| Crystal | Space group | Method | Remark | Result |
|---|---|---|---|---|
| Co3Si | Fm-3m | r²SCAN | metallic, and in good metals electrons carry most of the heat | B/G 2.20; compressional wave velocity 6.73 km s⁻¹; transverse acoustic velocity 3.58 km s⁻¹; Debye velocity 4.00 km s⁻¹; Debye characteristic temperature 542 K; κ_ph,min 1.6 W/m-K |
| Gd₆IrCl₁₀ | P1̄ | r²SCAN+rVV10 | - | minimum gadolinium–iridium bond distance d_min 2.64 Å; minimum gadolinium–chlorine bond distance d_min 2.67 Å |
| Cr₆CN | P1̄ | r²SCAN | - | average volume of chromium atoms by Bader partitioning 11.7 Å^3; average volume of carbon atoms by Bader partitioning 10.3 Å^3; average volume of nitrogen atoms by Bader partitioning 9.4 Å^3 |
| Cr(BF₄)F | C2/c | r²SCAN+U | - | chromium electric field gradient (V_zz) -4.60 ×10²¹ V/m²; η_Q(Cr) 0.36; magnitude of C_Q(Cr) 16.7 MHz; highest pure quadrupole resonance frequency of chromium 8.52 MHz; boron electric field gradient (V_zz) 0.41 ×10²¹ V/m²; η_Q(B) 0.98 |
| Sr₂ScZrAs₄ | P2/m | r²SCAN+rVV10 | - | scandium electric field gradient (V_zz) 0.43 ×10²¹ V/m²; η_Q(Sc) 0.74; magnitude of C_Q(Sc) 2.30 MHz; highest pure quadrupole resonance frequency of scandium 0.465 MHz; zirconium electric field gradient (V_zz) 1.23 ×10²¹ V/m²; η_Q(Zr) 0.76 |
| Hf₃Nb₂Ge₃ | P6₃/mcm | r²SCAN | - | Re(ε) at 633 nm 6.1; imaginary part of the dielectric constant at a wavelength of 633 nm 25 |
| CaAgZnF₆ | P4₂nm | r²SCAN | - | electron effective mass for density of states calculations 8.7 m_e; effective density of states for electrons at T = 300 K 6.4e+20 cm^-3; spacing of the two lowest conduction bands in the spin channel of the CBM 0.00 eV; hole DOS effective mass 29 m_e; effective valence band density of states (300 K) 3.9e+21 cm^-3; E(VB) − E(VB−1) in the spin channel of the valence-band maximum 0.00 eV |
| MgAg₆Au₅ | C2/m | r²SCAN | - | imaginary dielectric function ε_2 (interband only) at 3 eV 4.6; imaginary dielectric function ε_2 (interband only) at 5 eV 4.3 |
| Sn₃W(PO₄)₆ | R3 | r²SCAN shifted to the HSE06 gap | - | refractive index n (λ → ∞) 1.70; electronic dielectric constant 2.91; real part of the complex refractive index at 589 nm 1.74; optical anisotropy Δn in the long-wavelength limit 0.003; birefringence at 589 nm 0.004; reciprocal dispersive power 27 |
| Y₃Ti₄O₁₂ | Pnma | r²SCAN+U | - | energy above the hull (EAH) 0.0 meV atom⁻¹; crystallographic density D_x 4.95 g/cc |
| BaPdIn₄ | Pmma | r²SCAN | - | barium electric field gradient (V_zz) -4.76 ×10²¹ V/m²; η_Q(Ba) 0.54; magnitude of C_Q(Ba) 27.2 MHz; highest pure quadrupole resonance frequency of barium 14.2 MHz; palladium electric field gradient (V_zz) 1.56 ×10²¹ V/m²; η_Q(Pd) 0.49 |
| BiRuSbO₆ | P3̄1c | r²SCAN | - | basal-plane hole effective mass 2.3 m_e; m_h* (∥ c) 24 m_e |
| Ag₂HfSn | P4/mmm | r²SCAN | - | average volume of silver atoms by Bader partitioning 19.8 Å^3; average volume of hafnium atoms by Bader partitioning 15.6 Å^3; average volume of tin atoms by Bader partitioning 23.6 Å^3 |
| AlGeTe₃ | Cmc2₁ | r²SCAN+rVV10 | - | mean imaginary dielectric constant ε₂ due to interband transitions at wavelengths of 800 to 2500 nm 9.1 |
| Cs2NaPbF6 | Fm-3m | r²SCAN | - | mean atomic volume 18.9 Å³/atom |
| W₃MoMn₈ | P3m1 | r²SCAN | - | shortest Mn–Mn distance 2.33 Å; minimum tungsten–manganese bond distance d_min 2.79 Å; minimum molybdenum–manganese bond distance d_min 2.80 Å |